SrZn2P4 (I4/mmm) by PBEsol -> ΔHf -0.28 eV/atom
orthorhombic Ti-Ta-Pd-Al compound TiTaPdAl3 (Amm2, no. 38) by MACE-MPA-0 (machine-learned potential) -> bulk modulus B 158 GPa